DFT results

compound; functional; result
Te hopping along O-Si⁴⁺-O in amorphous SiO2, model C (around 1: Si-O-Si 109° and 131°); HSE06 (CP2K, on a learned potential's structure); defect formation energy E_form, taking the atom in crystalline silicon as the reference 0.28 eV
a Σ7(123) grain boundary in Cu with C in hole 2; r²SCAN; "GB segregation energy E_seg per defect -0.81 eV; grain boundary energy 0.42 J m-2; volume expansion per unit boundary area 0.395 angstrom; grain boundary specific resistivity 0.541 fΩ m²"
phosphorus impurity occupying silicon site 1 in plane 3, surrounded by 4 Si, at an amorphous Ti0.33Si0.67 contact on silicon (sample 3); HSE06 with spin–orbit coupling; "dopant segregation energy referenced to the bulk -0.64 eV; Φ_Bn shift -0.790 eV"
B for Ge in plane 1 (site 3, with 4 Ti, 2 Ge and 1 Si as neighbours) at a contact of amorphous Ti0.50(Si,Ge)0.50 on Si0.5Ge0.5, sample 4; r²SCAN; "excess volume introduced by the dopant -10.2 Å³; residual energy after dopant removal 0.00050 eV; magnitude of the irreversible volume change left after dopant removal 0.42 Å³"
oxygen on Sc(0001) at +0.7% strain; HSE06 (our DFT code); "E_ads(O) at 1/4 ML -6.82 eV; work function change at 1/4 ML -0.25 eV"
B substituting for Si in plane 3 (site 1, 4 Si neighbors) at the a-Ti0.50Si0.50/Si interface, wide sample 1; r²SCAN; "excess volume introduced by the dopant -10.0 Å³; residual energy after dopant removal 0.00035 eV; magnitude of the irreversible volume change left after dopant removal 0.39 Å³"
Li jump (charge state +1) along the O-Si⁴⁺-O unit at site 22, with Si-O-Si bond angles of 150° and 152°, in model B of the SiO2/Si(001) interface; r2SCAN (CP2K, relaxed, cutoff ry: 1200, force limit: 0.02); ΔE of the hop -0.540 eV
boron impurity occupying silicon site 4 in plane 3, surrounded by 4 Si, at an amorphous Pt0.50Si0.50 contact on silicon (sample 2); r²SCAN; "excess volume introduced by the dopant -10.5 Å³; residual energy after dopant removal 0.00041 eV; magnitude of the irreversible volume change left after dopant removal 0.30 Å³"
O/Pt(111) (ε = +7%); the mean of r2SCAN and BEEF-vdW; "E_ads(O) at 1/4 ML -1.58 eV; adsorption energy of oxygen on increasing the coverage from 1/4 to 1/2 ML -1.23 eV; O adsorption energy (θ = 1/2 → 1 ML) -0.3 eV; work function change at 1/4 ML 0.17 eV; energy to exchange the top two layers with adsorbed oxygen 0.00 eV/atom"
S hopping along Si⁰-Si²⁺-O at a Si(001)/SiO2 interface, model A (entry 30: Si-Si 2.39 Å, Si-O-Si 141°); HSE06 (VASP, on relaxed structures); ΔE of the hop 1.55 eV
substitutional gallium impurity at the a-Ti0.50(Si,Ge)0.50-on-Si0.5Ge0.5 contact (sample 14, atomic plane 4, Si site 1, first shell of 2 Ge and 2 Si); r2SCAN (VASP, unrelaxed, k points: 4); "dopant segregation energy referenced to the bulk -0.22 eV; Φ_Bn shift 0.634 eV"
Σ5 (210) coincidence site lattice (CSL) boundary in Mo; LDA (CP2K, unrelaxed, basis: double-ζ polarised, grid ry: 600, mesh ang: 28, transmission mesh ang: 130); grain boundary specific resistivity 0.852 fΩ m²